DFT results

[SCAN] SnGeSi4O12 in C2, No. 5 (remark: doubtful: it includes the strain energy of another functional's geometry): enthalpy of mixing ΔH_mix from the C2 end members GeSi2O6 and SnSi2O6 = 4.041 meV atom⁻¹